First-principles data

Task: estimate the HSE06 result for BiSeCl (bismuth selenochloride) (space group Pnma).
Answer: calculated lowest direct bandgap 2.54 eV, calculated energy gap including spin-orbit interaction 1.83 eV and calculated Eg^dir (with SOC) 1.83 eV